Computed values

According to HSE06, fluorite-type CoSi2 [Fm-3m] (+2% biaxial strain in the (001) plane, other dimensions held) has a calculated band gap of 0.00 eV.